Computed values

formula	space group	theory	remark	energy of mixing from Cs2Ca2AsSb and Rb2Ca2AsSb in the P4mm structure [meV/atom]
ordered Cs0.5Rb0.5CaAs0.5Sb0.5	P4mm	vdW-DF2	-	3.947
ordered Cs0.75Rb0.25CaAs0.5Sb0.5	I4mm	HSE06	doubtful: it includes the strain energy of another functional's geometry	1.824